{"formula": "gaseous Ni(OH)(dmamp)", "case": "name: (1-dimethylamino-2-methyl-2-propoxo)(hydroxo)nickel", "xc": "G0W0@ωB97X-D3(BJ)//ωB97X-D3(BJ)", "remark": "not checked against measurements", "binding energy of the occupied level numbered 43 from the HOMO, degenerate sets counted once [eV]": 28.8, "binding energy of the occupied level numbered 44 from the HOMO, degenerate sets counted once [eV]": 28.9, "binding energy of the occupied level numbered 45 from the HOMO, degenerate sets counted once [eV]": 29.7}